| compound | space group | method | calculated band gap [eV] |
|---|---|---|---|
| monoclinic MoWO6 | Pc, monoclinic | HSE06 hybrid DFT | 3.07 |